| formula | space group | functional | result |
|---|---|---|---|
| In6Sn8S19 | P1, #1 | DFT-r2SCAN | computed least direct gap 0.66 eV; computed band gap with spin-orbit coupling 0.63 eV |
| BaZrI6 | C2/m, #12 | r2SCAN+rVV10 | mean Bader basin volume (Ba) 30.0 Å³; mean Bader basin volume (Zr) 14.2 Å³; mean Bader basin volume (I) 51.6 Å³ |
| Y3Pd7As4 | C2/m, #12 | DFT-r2SCAN | reflectance (450 nm) 44 %; reflectance (550 nm) 44 %; reflectance (633 nm) 44 %; reflectance (650 nm) 44 % |
| Mg3HfIr4 | P4/mmm | DFT-r2SCAN | mean Bader basin volume (Mg) 4.8 Å³; mean Bader basin volume (Hf) 11.6 Å³; mean Bader basin volume (Ir) 24.2 Å³ |
| Cu17Mg7O24 | Pmm2, #25 | DFT-r2SCAN | electron density of states mass 2.0 m_e; effective density of conduction states at 300 K 7e+19 per cm³; distance to the next conduction band of its spin 0.39 eV; distance to the conduction bottom of the other spin 0.44 eV; hole mass 2.2 m_e; hole density of states mass 1.3 m_e |
| ordered Rb0.5K0.5ZnCl3 | C2/c, #15 | r2SCAN+rVV10 | mean Bader basin volume (Rb) 28.0 Å³; mean Bader basin volume (K) 21.5 Å³; mean Bader basin volume (Zn) 11.7 Å³; mean Bader basin volume (Cl) 32.8 Å³ |
| Zr2Se | P63/mmc | DFT-r2SCAN | mean Bader basin volume (Zr) 20.9 Å³; mean Bader basin volume (Se) 24.1 Å³ |
| Sc4Ga3 | R-3 | DFT-r2SCAN | nearest neighbours (Sc–Ga) 2.83 Å; nearest neighbours (Sc–Sc) 2.95 Å |